Ca2CdZnSe4 in Amm2
functional: rMGGAC
calculated minimum direct band gap: 2.722 eV